Calculated properties

Compound & Space group & Functional & Average volume per atom [Å³/atom] \\
\hline
La-Co-Rh-Pt compound La₈CoRh₂Pt & P2/m & r2SCAN & 32.2 \\